First-principles data

We ran DFT-r2SCAN on Ru substituting for Sc at the coincidence interface of Al3Sc(111) with Ta-terminated WC-type TaN(0001) (substituting for Sc 1.4 Å from the interface plane, one solute atom per 0.87 nm², matched at 1:4 surface cells, rotated by 0°, TaN strained by -1.6% and -1.6%) (remark: not checked against measurements; an idealized interface, with no sites tried inside the TaN) and found that its E_seg relative to a substitutional site in bulk Al3Sc (negative if bound) is -1.07 eV.
When Co substituting for Sc at the coincidence interface of Al3Sc(111) with two sheets of graphene (1 solute atom/0.87 nm², supercell matching 3:16 surface cells, rotation θ = 30°, ε(graphene) = 1.8%, 1.8%) is calculated with r²SCAN+rVV10 (remark: not checked against measurements; an idealized interface, with no sites tried inside the graphene), the energy change on moving the solute from a substitutional site in bulk Al3Sc to the most stable segregation site is -0.77 eV.
We ran DFT-r2SCAN on W occupying Al sites at the coincidence-lattice interface of Al3Sc(111) against N-terminated TiN(111) (on the highest-compression Al site, 1 solute per 0.87 nm², 1:4 surface-cell ratio, 0° in-plane rotation, TiN under -3.4% and -3.4% strain) (remark: not checked against measurements; an idealized interface, with no sites tried inside the TiN; the solute has traded sites with a host atom; the solute relaxes over 1 Å off that site) and found that its E_seg relative to a substitutional site in bulk Al3Sc (negative if bound) is -0.54 eV.
We ran RPBE on Cl substituted at Sc sites of the Al3Sc(111)/wurtzite AlN(000-1) coincidence interface, N-terminated on the AlN side (one solute per 1.16 nm² of interface, lattice-matched at 4:13 surface cells with a 13.9° twist, mismatch strain of 3.2% and 3.2% taken up by AlN) (remark: not checked against measurements; an idealized interface, with no sites tried inside the AlN; the solute relaxes over 1 Å off that site) and found that its energy change on moving the solute from a substitutional site in bulk Al3Sc to the most stable segregation site is -2.44 eV.
We ran DFT-r2SCAN on ruthenium on the aluminum sublattice at the (113)[1-10] symmetric tilt CSL boundary (Σ = 11) in the L1_2 phase of Al3Sc (Al substitutional site, 3.8 Å off the boundary plane, 1 solute/1.11 nm²) (remark: not checked against measurements) and found that its E_seg relative to a substitutional site in bulk Al3Sc (negative if bound) is 0.33 eV.
When Cu substituting for Al at the coincidence interface of Al3Sc(111) with Si-terminated 3C-SiC(111) (one solute atom per 1.16 nm², matched at 4:13 surface cells, rotated by 13.9°, SiC strained by 4.1% and 4.1%) is calculated with DFT-r2SCAN (remark: not checked against measurements; an idealized interface, with no sites tried inside the SiC), the energy change on moving the solute from a substitutional site in bulk Al3Sc to the most stable segregation site is -0.02 eV.
When an atom of cobalt replacing scandium at the coincidence interface joining the (111) face of Al3Sc to the (0001) face of ruthenium (replacing one Sc atom 1.8 Å from the interface, one solute per 0.87 nm², 3:13 commensurate surface cells, twist angle 16.1°, in-plane strains of 2.7% and 2.7% in Ru) is calculated with DFT-r2SCAN (remark: not checked against measurements; an idealized interface, with no sites tried inside the Ru), the E_seg relative to a substitutional site in bulk Al3Sc (negative if bound) is -1.47 eV.
When an atom of ruthenium replacing aluminum at the coincidence interface joining the (111) face of Al3Sc to the (0001) face of titanium (0.87 nm² of interface per solute atom, supercell with 1:4 surface cells, rotation angle 0°, in-plane strains in Ti of -1.6% and -1.6%) is calculated with DFT-r2SCAN (remark: not checked against measurements; an idealized interface, with no sites tried inside the Ti), the energy change on moving the solute from a substitutional site in bulk Al3Sc to the most stable segregation site is 0.20 eV.